formula	space group	theory	states at the Fermi level [per eV per atom]
UNp2F11	Ibam	r²SCAN+U	0.37
BaRhPdSb2	P4/nmm	r2SCAN meta-GGA	0.63
La2NiSn	Pnma	r2SCAN meta-GGA	0.48
ScPd5Zn4	P4/mmm	r2SCAN meta-GGA	0.29
ZrFe4Pt	F-43m	r2SCAN meta-GGA	0.93
Sr2PtAuP2	P-6m2	r2SCAN meta-GGA	0.19
Au4SiSb	P-1	r2SCAN meta-GGA	0.27
CaMg3Zn3	P2_1/m	r2SCAN meta-GGA	0.40
La12Fe6Ga	Im-3	r2SCAN meta-GGA	0.99
Ti4Pd3Cu2	C2/m	r2SCAN meta-GGA	0.65
V2Ir3Al	P4/mmm	r2SCAN meta-GGA	0.57
BiZrS2	C2/c	r2SCAN meta-GGA	0.47
Ba2In4Ga3Bi	P-4m2	r2SCAN meta-GGA	0.32
YMgRh4	F-43m	r2SCAN meta-GGA	0.64
Hf2Au2Al	Cmmm	r2SCAN meta-GGA	0.58
NbNiGa	P-6m2	r2SCAN meta-GGA	0.51
Ni6SiSe2	I4mm	r2SCAN meta-GGA	0.43
La7Pd17P12	C2/m	r2SCAN meta-GGA	0.47
LaPd2Ga4	Pnma	r2SCAN meta-GGA	0.36
In	I4/mmm	r2SCAN meta-GGA	0.41
Y3NiB7	Cmcm	r2SCAN meta-GGA	0.34
Sc2Co3Si	P63/mmc	r2SCAN meta-GGA	0.68
LiAcPd2Ge2	P-3m1	r2SCAN meta-GGA	0.40
Y2Ga2Sn	P4/mbm	r2SCAN meta-GGA	0.32
TlCoUS3	Cmcm	r2SCAN meta-GGA	0.26
LaAgAu	Immm	r2SCAN meta-GGA	0.74
YAg4In	F-43m	r2SCAN meta-GGA	0.063
ScZr12In3	P4/mmm	r2SCAN meta-GGA	0.98
La2NbRh3As4	P-4m2	r2SCAN meta-GGA	0.31
Zr5Pd4Zn	P4/mmm	r2SCAN meta-GGA	0.84
MgIr4B4	P4_2/n	r2SCAN meta-GGA	0.47
Mg3NbRh4	I4/mmm	r2SCAN meta-GGA	0.29